Formula  Space group  System  Functional  E_form [eV]
MgV4AlC2  P-6m2  neutral Al-on-V antisite (site 1 of 2), 32-atom cell, from the pure elements  r2SCAN  1.48